First-principles data

[MACE-MPA-0 (machine-learned potential)] tetragonal AgBa₂O₆Sb (I4/m), (100) surface plane, 5.6 Å film: surface formation energy = 0.6 J m⁻²
[r2SCAN] tetragonal intermetallic Sc₅RhIn₄ (P4/mmm), (110) surface plane, 8.9 Å film: surface formation energy = 1.2 J m⁻²
[SOGGA] rhombohedral intermetallic Ru₃Rh₃Co (R3m), (112̄0) surface plane, 5.3 Å film (remark: doubtful: it includes the strain energy of another functional's geometry): surface formation energy = 3.2 J m⁻²
[LDA] tetragonal intermetallic RhCo (P4/mmm), (110) surface plane, 9.2 Å film (remark: doubtful: it includes the strain energy of another functional's geometry): surface formation energy = 3.0 J m⁻²